DFT results

We ran MS-B86bl on As1 In3 P2 in P-3m1, trigonal (+0.5% uniaxial strain along [0001]) and found that its density of states within about 0.2 eV of the Fermi level is 0.456 states/eV per atom.
We ran PBEsol on stannite Cu2HgSiTe4 and found that its energy of formation is -0.09 eV/atom.
When 2H-zinc monosulfide (+0.75% uniaxial strain along [1-100]) is calculated with r2SCAN, the lattice constant a is 3.824 Å, the lattice constant c is 6.233 Å, the density is 4.121 g/cm³, the mean distance to the nearest neighbour is 2.335 Å, the shortest distance from Zn to its first shell of neighbours is 2.335 Å and the longest distance from Zn to its first shell of neighbours is 2.338 Å. Experiment gives unstrained ZnS (hexagonal, P63mc) a = 3.823, c = 6.261 Å (299 K). Experiment gives unstrained ZnS (wurtzite 2H, P63mc) a density of 4.09 g/cm³ (X-ray density).
We ran DSH on ordered AlAs0.5Sb0.5 in Pmn2_1, orthorhombic (at 1.5 GPa) and found that its calculated band gap is 1.41 eV.